{"compound": "amorphous SiO₂ surface at a coverage of 4.1 Si-CH₃ groups per nm²", "system": "surface O atom (bonded to 2 Si; 2.8 Å below the adsorbate-free surface's top heavy atom) beside reacted ClF3 (split into ClF (with no bond to the surface), CH3F (with CH3 from the slab, with no bond to the surface) and F (on Si)), coverage 0.69 per nm²", "method": "r2SCAN+rVV10", "remark": "one small patch, and a learned potential made the glass; other products may be lower", "O–Si bond length [Å]": 1.61}